First-principles data

Within PBEsol, orthorhombic Pd<sub>2</sub>Pt<sub>6</sub>Si in Immm (-1% uniaxial strain along [010]) is found to have a calculated E<sub>gap</sub> of 0.0 eV. Within AM05, rhombohedral CaCdPH in R-3m (remark: doubtful: it includes the strain energy of another functional's geometry) is found to have a formation energy per atom of -0.6 eV atom⁻¹. tetragonal Co<sub>3</sub>AgRu<sub>3</sub> in I4mm was studied in PET-OMat-S (machine-learned potential), where its elastic stiffness coefficient c<sub>44</sub> equals 104.7 GPa, its ν (Hill average) equals 0.296, its polycrystalline longitudinal sound velocity equals 5.294 km s⁻¹, its transverse sound velocity v<sub>t</sub> of the polycrystalline aggregate equals 2.851 km s⁻¹ and its elastic Debye temperature θ<sub>D</sub> equals 401.1 K. tetragonal WRu<sub>5</sub>Al<sub>4</sub> in P4/mmm was studied in PET-OMAD-S (machine-learned potential), where its shear modulus (VRH average) equals 104.7 GPa, its Young's modulus (Voigt–Reuss–Hill average) equals 271.2 GPa, its elastic stiffness coefficient c<sub>11</sub> equals 317.0 GPa, its elastic stiffness coefficient c<sub>12</sub> equals 163.9 GPa, its elastic stiffness coefficient c<sub>13</sub> equals 175.0 GPa and its elastic stiffness coefficient c<sub>33</sub> equals 327.3 GPa. monoclinic LaTlS<sub>2</sub> in P2/m (P2/m order with 67% unlike pairs) was studied in MACE-MPA-0 (machine-learned potential), where its energy relative to the ordered R-3m structure equals 201.8 meV/atom. BaAs in P-6m2 was studied in PBE0, where its calculated smallest valence-to-conduction band gap at the same k-point equals 2.223 eV. cubic ScNiSb in F-43m (on the lattice of LuNiSb) was studied in r2SCAN, where its maximum local spin moment equals 0.000 μB, its ν (Hill average) equals 0.198, its polycrystalline longitudinal sound velocity equals 5.085 km s⁻¹, its transverse sound velocity v<sub>t</sub> of the polycrystalline aggregate equals 3.120 km s⁻¹ and its elastic Debye temperature θ<sub>D</sub> equals 376.5 K. trigonal In<sub>3</sub>Al<sub>2</sub>BP<sub>6</sub> in P3m1 (at 4.5 GPa) was studied in OFR2, where its volume equals 20 Å^3/atom. orthorhombic LiSb<sub>3</sub>O<sub>4</sub>Cl<sub>2</sub> in Amm2 was studied in PBEsol+D3(BJ) (remark: doubtful: it includes the strain energy of another functional's geometry), where its formation energy per atom equals -1.5 eV atom⁻¹. C4H12Br4FeAs in F-43m (+4.5% shear strain between [001] and [110]) was studied in HSE06+D3, where its mean nearest-neighbour distance equals 1.411 Å, its min. Br–1NN distance equals 2.340 Å and its first-shell Br bond distance (max.) equals 2.348 Å. Within evGW0@r2SCAN, rhombohedral CdIn<sub>2</sub>SiO<sub>6</sub> in R3 (+3% uniaxial strain along [0001]) is found to have a calculated E<sub>gap</sub> of 2.8 eV. Within PBEsol, Li2BrI in P4/mmm is found to have a shear modulus (VRH average) of 16.29 GPa, a Young's modulus (Voigt–Reuss–Hill average) of 40.29 GPa, an elastic stiffness coefficient c<sub>11</sub> of 47.86 GPa, an elastic stiffness coefficient c<sub>12</sub> of 13.73 GPa and an elastic stiffness coefficient c<sub>13</sub> of 14.32 GPa.